First-principles data

When Li4CaSe2I2 (P4/mmm) (in the Li4SrSe2I2 lattice) is calculated with HSE06@PBE, the calculated smallest valence-to-conduction band gap at the same k-point is 3.705 eV.

When LuSi2NbO8 (I-4m2) (under biaxial strain of +3% in the (001) plane) is calculated with DFT (PBE), the calculated smallest valence-to-conduction band gap at the same k-point is 2.420 eV.

When an isolated sheet of SnSSe (+2% in-plane biaxial strain) is calculated with HSE06 hybrid DFT, the calculated smallest valence-to-conduction band gap at the same k-point is 2.192 eV.

We ran GW (G0W0@PBEsol) on BAl3N4 (Pmm2) and found that its calculated smallest valence-to-conduction band gap at the same k-point is 4.343 eV.

When ordered In0.75Al0.25N (P3m1) is calculated with HSEsol, the calculated smallest valence-to-conduction band gap at the same k-point is 1.231 eV.

We ran GW (G0W0@PBEsol) on BaAg2S2 (P-3m1) and found that its calculated smallest valence-to-conduction band gap at the same k-point is 1.588 eV.

When hexagonal gallium(III) nitride (under biaxial strain of +3% in the (0001) plane) is calculated with DFT (PBEsol), the calculated smallest valence-to-conduction band gap at the same k-point is 1.526 eV. Measurements on unstrained GaN (wurtzite, P63mc) find a band gap of 3.4 eV (at Γ).

We ran DFT (PBE) on YSc3InN5 (Imm2) (pressure: 5 GPa) and found that its calculated smallest valence-to-conduction band gap at the same k-point is 0.832 eV.